compound  space group  case  theory  remark  isotropic ¹⁷⁷Hf hyperfine coupling a [MHz]  axial ¹⁷⁷Hf hyperfine coupling b (A∥ = a + 2b) [MHz]
monoclinic HfO2  P21/c  titanium-zirconium pair (Ti_Hf–Zr_Hf), charge -2, spin 1, about C1 symmetry, nucleus: Hf with 7 O at 2.05 to 2.27 Å, 3.39 Å from the atom with the most spin  HSE06 hybrid DFT  hardly checked against measurements for such a metal; the isotropic part lacks core polarization  2.67  -0.07